[r2SCAN+rVV10] AbA-BcB-AbA-stacked MoSe2/WSe2/MoSe2 heterotrilayer, sites labeled bottom to top, uppercase for anions and lowercase for cations, strained to the same lattice parameter (remark: not checked against measurements): lattice const. = 3.303 Å, in-plane strain εxx = εyy of the MoSe2 layer = 0.01 %, in-plane strain εxx = εyy of the WSe2 layer = -0.02 %, interlayer binding energy Eb per interface = 21.47 meV Å⁻², potential step ΔV (upper minus lower vacuum) = 0.0 mV, vertical electric polarisation P_2D (upwards taken as positive) = 0.000 pC/m